Simulation summary

## Au(111) with its terrace covered by 3.4 Br per nm², etch step *AuBr + *Br → AuBr2(g) (the Au is an adatom, and takes Br from the terrace), simulation cell with a 1.16 nm² cross-section parallel to the surface
r2SCAN+rVV10 results
remark: not checked against measurements; the open-shell product is less sure
overall barrier (largest rise from any state to a later one, desorption included): 3.03 eV

## aminated monoclinic HfO2(001) slab with 3.8 NH2 and 3.8 OH per nm², both in bridge sites, O atom (in C5H7O2; bonded to C, and to 2 Hf of the surface) of reacted acetylacetone (enol) (split into C5H7O2 (on Hf) and H (on N)), at a coverage of 0.95/nm²
r2SCAN on r2SCAN+rVV10 geometries results
remark: the surface is metastable, as it has a lower form; other products may be lower
Bader charge of O (ground state): -1.28 e
Bader charge of O (with the core hole, counting its charge): -0.76 e
adsorbate's gain of Bader electrons with the core hole (which overstates the charge transfer): 0.21

## β-Si3N4(0001) with 6.0 NH2/nm² and 6.0 NH/nm², band of the symmetric N-H stretch of hydrogen-bonded NH2 bonded to Si (one mode per cell) at the reacting site after the step N-H* + MoF6 → N-MoF5* + HF, cell covering 1.5 square nanometres
r2SCAN+rVV10 results
remark: such values missed their lab check in r2SCAN+rVV10; the product may have lower forms; rough for a hydrogen-bonded group
anharmonic wavenumber (Morse estimate): 3329 cm-1

## FeOCl → FeCl + O (gas phase)
CCSD(T)//ωB97X-D3(BJ) results
remark: not checked against measurements; some of this molecule's thresholds have a large triples correction; a ground state's spin is unsure
bond dissociation energy at 0 K: 4.80 eV